MgCdO2 (R-3m), at 300 K by r2SCAN => phonon frequency at which cumulative κ_lat reaches 50% of the total 94 1/cm, phonon frequency at which cumulative κ_lat reaches 90% of the total 308 1/cm
Ba(SCN)Cl (P21/m, monoclinic) by r2SCAN => low-frequency dielectric constant 7.1